According to DFT (r2SCAN), a free-standing 0.7 nm thick (110) film of niobium (space group #229) (3 atomic planes, ordered array of 6.4 N adatoms per nm² on the upper surface) has a density of states at the Fermi energy per conductor atom of 1.05 states/(eV atom).